When the aqueous conversion of [Cr(C2H3O2)2(H2O)4]⁺ (octahedral, quartet, ligand bound by 2 carboxyl O) to [Cr(C2H3O2)2(H2O)3]⁺ (octahedral, quartet, ligand bound by 3 carboxyl O) (balanced by liquid water; ligand, in any protonation state: acetate) is calculated with r2SCAN-D4/SMD//B3LYP-D4 with no outer waters (remark: not checked against measurements), the standard Gibbs energy change at 25 °C is 10.1 kJ/mol.